Computed values

When RuNi2Al2Ge (ruthenium nickel aluminum germanide) (space group No. 139) is calculated with LDA (remark: doubtful: it includes the strain energy of another functional's geometry), the alloy formation enthalpy from the P4/mmm parent compounds RuNi2Al3 and RuNi2Ge3 is -15.79 meV per atom.